PBEsol predicts that Co2NiO3 (P-3m1, trigonal) (remark: not the ground state) has a density of states N(E) averaged over approximately EF ± 0.2 eV of 1.290 states/eV per atom, a spin polarization near the Fermi level of -49.54 % and a maximum local spin moment of 2.201 Bohr magnetons.

HSE06 predicts that TaCo4Ge5 (P4/mmm) has a density of states N(E) averaged over approximately EF ± 0.2 eV of 0.301 states/eV per atom, a spin polarization near the Fermi level of 21.62 % and a maximum local spin moment of 1.245 Bohr magnetons.

LDA gives PuPt2Si2 (P4/nmm, tetragonal) (remark: not the ground state) a density of states N(E) averaged over approximately EF ± 0.2 eV of 2.370 states/eV per atom, a spin polarization near the Fermi level of 76.75 % and a maximum local spin moment of 4.993 Bohr magnetons.

HSE06 gives Lu6In2N (Fm-3m, cubic) (with the lattice vectors of Sc6In2N) a density of states N(E) averaged over approximately EF ± 0.2 eV of 0.591 states/eV per atom.

r2SCAN gives 1T-vanadium disulfide a density of states N(E) averaged over approximately EF ± 0.2 eV of 0.726 states/eV per atom and an average electron speed at the Fermi level of 3.125 10⁵ m/s.

OFR2 predicts that LaNi2GeSb (P4/nmm, tetragonal) has a density of states N(E) averaged over approximately EF ± 0.2 eV of 0.501 states/eV per atom.

v2-sregTM gives ZrSnSe2Te2 (P-3m1) a density of states N(E) averaged over approximately EF ± 0.2 eV of 0.264 states/eV per atom.

LDA gives trizinc diantimonide (Zn3Sb2) (C2/m, monoclinic) ((010)-plane biaxial strain: +2.4%) (remark: doubtful: the average over energy may be far from the value at the Fermi level itself, and can even change the other way) a density of states N(E) averaged over approximately EF ± 0.2 eV of 0.029 states/eV per atom.

LDA predicts that CaMgCu2As2 (P-3m1) (on the lattice of CaMgCu2P2) has a density of states N(E) averaged over approximately EF ± 0.2 eV of 0.085 states/eV per atom.

PBEsol predicts that TiW2Mn (P4/nmm) (+1.2% biaxial strain in the (001) plane) has a density of states N(E) averaged over approximately EF ± 0.2 eV of 0.565 states/eV per atom, an E_strain of 5.725 meV per atom and an avg. in-plane stress (+ = tension) of 5.404 GPa.

r2SCAN predicts that FeCo4Pd (P6/mmm) has a density of states N(E) averaged over approximately EF ± 0.2 eV of 0.766 states/eV per atom, a spin polarization near the Fermi level of -64.47 %, a maximum local spin moment of 3.101 Bohr magnetons and an atomic orbital magnetic moment (most magnetic element) of 0.060 Bohr magnetons.

r2SCAN-L gives CaAg6Sn2 (P4/mmm, tetragonal) a density of states N(E) averaged over approximately EF ± 0.2 eV of 0.261 states/eV per atom.

PBEsol predicts that Ru3ZnSn2 (P4/mmm, tetragonal) (pressurized to 9 GPa) has a density of states N(E) averaged over approximately EF ± 0.2 eV of 0.736 states/eV per atom.

HISS gives ReCoIn (I4mm, tetragonal) (with the lattice vectors of MnCoIn) a density of states N(E) averaged over approximately EF ± 0.2 eV of 0.734 states/eV per atom and an average electron speed at the Fermi level of 3.717 10⁵ m/s.

WC predicts that ScIrCoSn (F-43m, cubic) has a density of states N(E) averaged over approximately EF ± 0.2 eV of 0.334 states/eV per atom, an average electron speed at the Fermi level of 4.872 10⁵ m/s, a spin polarization near the Fermi level of 80.62 % and a maximum local spin moment of 1.054 Bohr magnetons.

PBEsol predicts that EuPtAl2 (Cmcm, orthorhombic) has a density of states N(E) averaged over approximately EF ± 0.2 eV of 1.673 states/eV per atom, a spin polarization near the Fermi level of 71.57 % and a maximum local spin moment of 6.710 Bohr magnetons.